{"compound": "intermetallic YPt2Sn", "space_group": "P63/mmc, hexagonal", "method": "r²SCAN", "position of the reflectivity dip [nm]": 470, "reflectance at the dip [%]": 32}